Relaxed structures from a DFT study of these cases:
- bulk wurtzite Al0.67Sc0.33N; ordered alloy with zigzag chains of the rarer cation, stress-free
- bulk rock-salt TiN; stress-free
- a shorted capacitor of wurtzite Al0.67Sc0.33N (0001) between Ti-ended TiN(111) electrodes; 8 cation planes thick, ordered alloy with zigzag chains of the rarer cation, rock-salt TiN strained to fit the film, abrupt single-domain model

They can include metastable forms, forms that only their symmetry keeps from distorting, and reference structures, such as a clean host or a free molecule. Many lattices were held, and may come from another functional. Learned potentials proposed many of the starting structures, and made any amorphous part.

A periodic stack of film and electrode (16 Al, 1 H, 36 N, 8 Sc and 16 Ti atoms), relaxed in r2SCAN+rVV10 with its third lattice vector free:
77
Lattice="5.6364 0 0 -2.8182 4.9051 0 0.1494 -0.0505 30.0472" pbc="T T T"
N 2.958 1.842 1.759
N 0.142 3.067 1.762
N 5.494 0.001 2.084
Sc 1.98 0.002 2.255
Al -0.931 1.693 2.451
Al 1.888 3.215 2.453
N -1.013 1.803 4.306
N 1.805 3.106 4.307
N 2.07 0.002 4.425
Sc 5.611 0.002 4.773
Al 2.85 1.67 4.919
Al 0.032 3.238 4.919
N 2.919 1.776 6.79
N 0.101 3.134 6.789
N 5.514 0.003 6.931
Sc 1.951 0.002 7.333
Al -0.931 1.675 7.387
Al 1.887 3.235 7.386
N 4.632 1.776 9.266
N 1.813 3.135 9.265
N 2.034 0.003 9.47
Sc 5.585 0.003 9.837
Al 2.851 1.688 9.879
Al 0.033 3.224 9.88
N 2.93 1.788 11.751
N 0.113 3.124 11.753
N 5.514 0.004 11.984
Sc 1.982 0.004 12.303
Al 4.699 1.698 12.383
Al 1.883 3.214 12.385
N 4.614 1.804 14.253
N 1.801 3.105 14.256
N 2.066 0 14.449
Sc 5.59 0.006 14.729
Al 2.851 1.684 14.896
Al 0.034 3.22 14.887
N 5.465 0.015 16.816
N 2.908 1.799 16.787
N 0.103 3.099 16.775
Sc 1.917 -0.024 17.328
Al 4.695 1.646 17.383
Al 1.892 3.287 17.358
H 1.829 1.435 19.044
Ti 0.487 2.402 20.013
Ti 3.297 2.369 20.01
Ti 1.92 4.834 20
Ti -0.914 4.833 20.17
N 0.481 0.763 21.249
N 3.328 0.754 21.248
N 1.901 3.209 21.241
N -0.929 3.181 21.259
Ti 1.899 1.576 22.497
Ti 4.716 1.569 22.49
Ti 0.49 4.018 22.489
Ti 3.305 4.021 22.491
N 0.488 2.387 23.781
N 3.303 2.386 23.785
N -0.922 4.839 23.766
N 1.898 4.837 23.783
Ti 0.495 0.747 25.074
Ti 3.296 0.739 25.076
Ti -0.921 3.214 25.073
Ti 1.889 3.199 25.07
N 1.913 1.564 26.331
N 4.705 1.572 26.284
N 0.474 4.011 26.324
N 3.304 4.052 26.302
Ti 0.479 2.361 27.489
Ti 3.319 2.454 27.495
Ti 1.885 4.852 27.478
Ti -0.913 4.841 27.561
N 4.693 1.729 29.144
N 1.867 3.061 29.117
N -0.691 4.85 29.772
Al 2.942 1.609 29.961
Al 0.117 3.182 29.966
Sc 2.876 4.85 29.977

A periodic stack of film and electrode (16 Al, 1 H, 36 N, 8 Sc and 16 Ti atoms), relaxed in r2SCAN+rVV10 with its third lattice vector free:
77
Lattice="5.6364 0 0 -2.8182 4.9051 0 0.1449 0.0992 30.0534" pbc="T T T"
N 2.935 1.85 1.768
N 0.129 3.073 1.754
N 5.474 0.012 2.064
Sc 1.968 0.008 2.259
Al -0.949 1.705 2.449
Al 1.869 3.226 2.454
N 4.605 1.812 4.304
N 1.787 3.122 4.308
N -0.77 4.917 4.42
Sc 2.774 4.919 4.791
Al 2.831 1.682 4.921
Al 0.012 3.249 4.923
N 2.9 1.785 6.791
N 0.081 3.143 6.792
N 2.676 4.917 6.938
Sc -0.884 4.917 7.347
Al 4.686 1.686 7.399
Al 1.867 3.243 7.398
N 4.613 1.786 9.276
N 1.795 3.142 9.275
N -0.801 4.917 9.473
Al 2.832 1.694 9.897
Al 0.014 3.234 9.897
Sc 2.751 4.917 9.852
N 2.91 1.793 11.769
N 0.092 3.136 11.768
N 2.678 4.917 11.989
Sc -0.859 4.917 12.337
Al 4.683 1.704 12.402
Al 1.865 3.226 12.402
N 4.601 1.811 14.27
N 1.783 3.12 14.27
N -0.777 4.918 14.479
Sc 2.747 4.918 14.78
Al 2.836 1.7 14.914
Al 0.017 3.231 14.914
N 2.908 1.821 16.795
N 0.09 3.114 16.796
N 2.616 4.922 16.864
Sc -0.918 4.92 17.35
Al 4.688 1.665 17.402
Al 1.871 3.271 17.399
Ti 1.959 4.919 19.917
Ti 0.506 2.494 19.961
Ti 3.314 2.452 19.958
Ti -0.889 4.925 20.125
N 3.356 0.839 21.186
N 0.503 0.852 21.186
N -0.905 3.276 21.191
N 1.92 3.296 21.176
Ti 1.923 1.666 22.429
Ti 4.741 1.659 22.425
Ti 0.519 4.11 22.43
Ti 3.325 4.113 22.428
N 0.512 2.477 23.724
N 3.33 2.476 23.729
N -0.896 4.931 23.708
N 1.923 4.931 23.729
Ti 0.518 0.839 25.019
Ti 3.32 0.834 25.018
Ti -0.899 3.303 25.013
Ti 1.915 3.29 24.994
N 4.731 1.659 26.24
N 0.499 4.097 26.228
N 3.327 4.136 26.244
N 1.93 1.662 26.27
Ti 0.502 2.484 27.45
Ti 3.337 2.536 27.441
Ti 1.879 4.904 27.421
Ti -0.865 4.928 27.496
H 0.538 0.767 28.183
N 1.863 3.255 29.107
N 4.638 1.921 29.176
N 2.127 0.111 29.781
Sc 5.683 0.128 29.987
Al 2.91 1.793 29.972
Al 0.097 3.35 29.96
